{"compound": "orthorhombic Ba₅Sr", "space_group": "#65", "method": "r²SCAN", "cell volume per atom [Å³/atom]": 65}